Crystal, Case, Functional, Remark, Transition level (0/2−) below E_c [eV]
oxygen interstitial in low-density a-InGaZnO₄ with a density of 4.75 g cm⁻³, "at a site where it rests at charge 0 as a peroxide ion, with O bonded to Ga at 1.91 Å, In at 2.21 Å, and O bonded to Zn at 2.06 Å, In at 2.22 Å", r2SCAN, "a learned potential made the glass; not checked against measurements, and a related check on crystals missed; the RPA puts such levels lower in energy; one site in one model", 1.00